A Zn atom (bonded to 4 O at 1.90 to 2.05 Å) in amorphous InGaZnO₄ with a low mass density of 5.53 g cm⁻³ (defect-free, quenched sample 4) was studied in LAK on r2SCAN geometries (remark: such values missed their lab check; a learned potential made the glass), where its ⁶⁷Zn quadrupole coupling C_Q (eQV_zz/h) equals 23.5 MHz. Within LAK on r2SCAN geometries, a Zn atom (bonded to 4 O at 1.95 to 2.05 Å) (the lower in coupling of 2 such) in amorphous In-Ga-Zn oxide (In:Ga:Zn = 1:1:2) (defect-free, quenched sample 1) (remark: such values missed their lab check; a learned potential made the glass) is found to have a ⁶⁷Zn quadrupole coupling C_Q (eQV_zz/h) of -18.3 MHz.